Computed values

vacant N site near the boundary between SiO2 and GaN(1-100), 6.2 Å into the GaN from interface 2, at a site bonded to 4 Ga
functional: TASK
remark: one site in one model; shallow levels aren't counted
preferred charge state in the p-type limit (Fermi level at the GaN VBM): 1 e
favored charge state under n-type-limit conditions, EF = EC of GaN: -1 e